First-principles data

With ωB97M-V//ωB97X-D3(BJ), we obtain for gaseous Si(CH2Ph)(OMe)2 (name: (benzyl)dimethoxosilicon) (remark: not checked against measurements) an adiabatic electron affinity of 1.53 eV.